When a neutral Na vacancy (next to 3 S and 3 Se) in Na2Nb2Se3S (space group P3m1) (32-atom cell, from the pure elements) is calculated with PBEsol, the formation energy is 1.18 eV.

When a neutral molybdenum vacancy (V_{Mo}) (site 3 of 3) in W₄Mo₃CrC₈ (space group #38) (32-atom simulation cell) is calculated with PBEsol, the density of states within about 0.4 eV of the Fermi level is 0.309 states/eV per atom.

We ran PBEsol on Ca₃MgTi₄O₁₂ (space group #6) and found that its formation energy is -3.20 eV per atom.

We ran HSE06 on a thin (001)-oriented layer of Au₂Ag₃Zn₆ (roughly 10 angstroms thick, using the ordered phase's crystallographic axes, outermost gold atoms replaced by copper) and found that its computed band gap is 0.00 eV.

We ran r²SCAN on an Au₂Cu₃Al₂(001) slab (space group #12) (18.9 Å thick) and found that its mean distance to the nearest neighbour is 2.563 Å, its distance between the film's outermost nuclei is 17.43 Å and its shortest distance between two atoms is 2.496 Å.

When titanium substituting for zirconium (Ti_{Zr}) in ZrSnSe₄ (space group #31) (1 out of 4) is calculated with rVV10, the density of states within about 0.4 eV of the Fermi level is 0.382 states/eV per atom.

We ran LDA on a neutral beryllium vacancy (V_{Be}) in ordered BeCl₁.₅I₀.₅ (space group #8) (36-atom simulation cell) and found that its computed widest gap near the Fermi level is 4.077 eV and its computed gap between filled and empty levels is 1.210 eV.

When a neutral hafnium antisite on the zirconium site (Hf_{Zr}) in Hf₃Zr₃PdSb₂ (space group #157) (27-atom simulation cell) is calculated with PBEsol, the density of states within about 0.4 eV of the Fermi level is 0.658 states/eV per atom.

We ran r²SCAN on a neutral As-on-P antisite in In2BPAs2 (space group Imm2) (30-atom cell) and found that its largest shift of a host atom is 0.125 Å.

We ran PBEsol on a neutral bromine vacancy (V_{Br}) in a sheet of ScOBr (24-atom simulation cell) and found that its height between the outermost atoms is 5.796 Å, its mean outward shift of the defect site's first shell of neighbours is 0.034 Å and its largest shift of a host atom is 0.121 Å.

We ran HSE06 on Pb substituting for In in InAl2As3 (space group Pmn21) (1 in 4) and found that its computed widest gap near the Fermi level is 0.565 eV and its computed gap between filled and empty levels is 0.000 eV.

When oxygen substituting for sulfur (O_{S}) in Zn₄SSe₂Te (space group #160) (1 out of 4) is calculated with DD-r2SCANH, the computed widest gap near the Fermi level is 0.921 eV and the computed gap between filled and empty levels is 0.921 eV.

We ran r2SCAN0 on silicon substituting for arsenic (Si_{As}) in Cd₂Ge₂P₃As (space group #5) (1 out of 4) (remark: doubtful) and found that its computed widest gap near the Fermi level is 1.187 eV.

When a sheet of CrMnSe4 (space group P2/m) (1 layer) is calculated with rVV10, the cleavage energy is 0.52 J/m².

When a rocksalt ZrN(110) slab (9.7 Å thick) is calculated with SevenNet-l3i5 (machine-learned potential), the surface energy is 2.24 J/m².

When lead substituting for titanium (Pb_{Ti}) in Ti₆Al₂O (space group #225) (1 out of 24) is calculated with LDA, the computed gap between filled and empty levels is 0.000 eV.

We ran rVV10 on AuBe5-type HfNi₅ and found that its density of states within about 0.4 eV of the Fermi level is 1.308 states/eV per atom and its largest spin moment on one atom is 0.002 μB.

We ran r²SCAN on Ag substituting for Zn (site 1 of 5) in IrZn15 (space group P-6m2) (1 in 45) and found that its lattice constant a is 5.468 Å, its lattice constant c is 8.633 Å, its mean distance from the doped site to its 12 nearest neighbours is 2.737 Å and its change in volume per atom is 0.439 %.

When Y₄AsSe₃ (space group #221) is calculated with rev-vdW-DF2, the density of states within about 0.4 eV of the Fermi level is 0.437 states/eV per atom.

We ran rev-vdW-DF2 on MgLaRhSi₂ (space group #22) and found that its density of states within about 0.4 eV of the Fermi level is 0.494 states/eV per atom.

When chromium substituting for indium (Cr_{In}) in chalcopyrite AgInSe₂ (space group #122) (1 out of 8) is calculated with HSE06, the computed gap between filled and empty levels is 0.000 eV, the net spin moment of the cell is 3 μB and the largest spin moment on one atom is 3.356 μB.

We ran PBEsol on Sc₂Rh₄ZnSn (space group #166) and found that its bulk modulus is 176 GPa.

When Mg₂PdAu₈ (space group #12) is calculated with HSE06, the density of states within about 0.4 eV of the Fermi level is 0.229 states/eV per atom.

We ran PBEsol on TaNb₂Al (space group #123) and found that its formation energy is -0.16 eV per atom.

We ran HSE06+D3 on a 2D sheet of Sb₂STe₂ (space group #166) (1-layer slab) and found that its ionization energy is 5.25 eV.

When a MnFeB₃(001) slab (space group #63) (8.8 Å thick) is calculated with PBEsol, the surface energy is 3.05 J/m².

We ran HISS on an ordered Sr₀.₅Ca₁.₅Zn(110) slab (space group #99) (5.3 Å thick) (remark: doubtful) and found that its density of states within about 0.2 eV of the Fermi level is 0.904 states/eV per atom.

We ran HSE06 on O substituting for N in W3Ni2N (space group P4132) (1 in 4) and found that its density of states within about 0.4 eV of the Fermi level is 0.346 states/eV per atom.

We ran r²SCAN on a post-perovskite NaCoF₃(110) slab (5.7 Å thick) and found that its electron affinity is 3.11 eV.

When Al2SnO5 (space group Cmcm) is calculated with HSE06, the computed widest gap near the Fermi level is 5.187 eV and the computed gap between filled and empty levels is 5.187 eV.

We ran r²SCAN on the (311) surface of Au3Cu (space group Pm-3m) (3.6 Å film) (remark: doubtful) and found that its density of states within about 0.2 eV of the Fermi level is 0.266 states/eV per atom.

When YTi2Rh2 (space group I4/mmm) is calculated with PET-OMAD-S (machine-learned potential), the elastic constant C44 is 29.03 GPa, the Poisson's ratio (Hill average) is 0.393, the longitudinal speed of sound in a polycrystal is 4.859 km/s, the transverse speed of sound in a polycrystal is 2.040 km/s and the elastic Debye temperature is 259.8 K.